Simulation summary

With HSE06+rVV10 on r2SCAN+rVV10 geometries, we obtain for isolated Ir atom on free-standing monolayer 1H-MoS$_{2}$ containing a tilt grain boundary of misorientation angle 21.8° made of 5- and 7-membered rings with Mo-Mo homoelemental bonds (adsorption geometry, 120-atom sheet under periodic boundary conditions) (remark: the cell has a second, opposite boundary; the spin state depends on the k-mesh) an E$_{HOMO}$ vs. vacuum level on the side with the atom of -5.79 eV and a LUMO energy referenced to vacuum at the atom-bearing face of -5.09 eV.